Computed values

Task: estimate the rev-vdW-DF2 result for the band of the symmetric C-H stretch of CH3 bonded to Si (3 modes per cell) at the reacting site after the step O-H* + SiMe3(NMe2) → O-SiMe3* + HNMe2 on amorphous HfO2 slab bearing 6.7 OH per square nanometer of surface (1.2 nm² cell) (remark: not checked against measurements; one small patch, and a learned potential made the glass; the product may have lower forms).
Answer: infrared intensity I⊥ (per cell, field perpendicular to the surface plane) 3.3 km/mol

Q: What does RPBE give for a 4-atom Zn cluster on bare TaC(100) (unreacted with the surface) (remark: the same calculation in r2SCAN+rVV10 missed its lab check)?
A: The energy of the heaped or upright form relative to the flat-lying form is 0.31 eV.

Q: What does HSE06 on r2SCAN+rVV10 geometries give for monoclinic (P21/c) ZrO2 with Ba on 6.25% of the cation sites and compensating vacancies on 3.12% of the O sites (clamped to the polar phase's (111) plane at -2% biaxial strain, in its own lowest orientation, one quasi-random Zr30Ba2O62 cell) (remark: not checked against measurements)?
A: The highest occupied electronic level measured from that of the polar Pca2_1 film, with energies lined up at the anions is 0.00 eV and the CBM relative to the polar Pca21 film's CBM, anion-aligned is -0.04 eV.

Q: What does r²SCAN give for wz-AlN with a cation-site Y concentration of 33.3% ((0001) film at -1% biaxial strain, one quasi-random Al32Y16N48 cell, uniform polarization reversal through the layered hexagonal structure) (remark: not checked against measurements)?
A: The polarisation switching barrier is 384.6 meV per formula unit and the ΔE between final and initial polarization states, E_final − E_initial, with dopants kept on their original sites is 2.0 meV per formula unit.

Task: estimate the harmonic transition-state theory on RPBE//rev-vdW-DF2 result for CH3C(CH3)NCCH2* dissociation to CH3CCH3* and CH2CN* on the mixed Ni/Si termination of NiSi(010) (b < a < c setting).
Answer: log10(k1/s⁻¹), forward step, T = 200 °C 1.4, log10(k1/s⁻¹), forward step, T = 300 °C 3.6, log10(k1/s⁻¹), forward step, T = 400 °C 5.1 and log10 of the reverse rate constant in s⁻¹ at 300 °C, per site at unit coverages 1.8

Task: estimate the HSE06 result for the Al_La-Ge_La complex in hexagonal lanthana in P-3m1 (charge 0, spin 1/2, about C1 symmetry, nucleus: O with 1 Ge at 1.80 Å and 3 La at 2.55 to 2.71 Å, 1.8 Å from the atom with the most spin, mean of 2 alike) (remark: this charge is never the stable one).
Answer: isotropic hyperfine parameter a for ¹⁷O -41.7 MHz, ¹⁷O anisotropic HFCC A_aniso (A∥ = A_iso + 2A_aniso) -17.2 MHz, ¹⁷O nuclear quadrupole coupling e²Qq/h -5.28 MHz, asymmetry parameter η 0.20, site spin magnetisation (Voronoi-cell integration) 0.101 electrons and s-orbital spin population in the atom's PAW sphere 0.005 electrons

Task: estimate the r2SCAN+rVV10 result for the ligand transfer F* + Zn(CH3)2 → CH3* + ZnF(CH3), which hands CH3 to a top Al atom (originally bonded to 2 O and 2 F) on (0001) surface of fluorinated α-Al2O3, 10.2 F atoms/nm² (1.37 nm² cell) (remark: the starting site has a lower form).
Answer: Bader charge of the reacting Al atom in the activated complex 2.55 e, Bader charge of the reacting F atom in the activated complex -0.83 e, Bader charge of the reacting Zn atom in the activated complex 1.01 e and Bader charge of the reacting C atom in the activated complex -0.78 e

Task: estimate the PBEsol result for the band of the antisymmetric C-H stretch of CH3 bonded to N (the 2nd highest in wavenumber of 3 such; one mode per cell) at the reacting site after the step SiMe3(NMe2) → SiMe3* + NMe2* on bare (0001) surface of β-Si3N4 (1.5 nm² cell) (remark: not checked against measurements; the product may have lower forms; rough, from few k-points).
Answer: IR intensity per cell summed over both in-plane directions 15 km/mol

Q: What does HSE06 ΔSCF on r2SCAN geometries give for the P_In-Se_P complex in zinc-blende indium(III) phosphide in F-43m (charge +1, atom: In with 3 P at 2.52 to 2.55 Å and 1 Se at 2.62 Å, 2.6 Å from the defect) (remark: such values missed their lab check, which had only other elements; one k-point can split like atoms by about 0.3 eV)?
A: The change in indium 3d binding energy from its perfect-crystal value is 0.30 eV.

Task: estimate the r2SCAN+rVV10 on r2SCAN geometries result for interstitial Rh in amorphous Hf2Si2O5N2 (charge +3, Fermi level at mid-gap, mean over cells' lowest sites) (remark: not checked against measurements; a learned potential made the glass; charge or spin leaves the guest in some cells).
Answer: heat of solution relative to bulk Rh 3.61 eV and E_sol vs. isolated Rh atom -2.18 eV

Q: What does HSE06 on r2SCAN geometries give for F-43m CdTe containing 9.0×10²⁰ cm⁻³ of Cu_Cd defects (6.25% of Cd sites) (periodic array of neutral dopants, at the undoped r2SCAN+rVV10 lattice, no spin-orbit coupling) (remark: not checked against measurements; unreliable, as the coarse k-mesh may polarize the carriers falsely)?
A: The valence-band-edge spin splitting ΔEv (minority − majority) is 0.156 eV and the CB edge exchange splitting (minority spin minus majority spin) is 0.005 eV.

Q: What does HSE06 give for oxygen interstitial near the heterointerface of an amorphous HfO2 film on amorphous In3GaZn2O8 (5.1 Å into the amorphous HfO2 from interface 1, bonded to 2 Hf + 1 O at charge 0, bonded to 3 Hf at charge -2) (remark: one site in one model)?
A: The net spin magnetic moment in charge state -2 is 0.00 μ_B, the O–Hf bond length, the shortest bond of the O atom, in charge state -2 is 2.082 angstrom and the atomic charge of O in the intrinsic atomic orbital basis, charge state -2 is -0.78 e.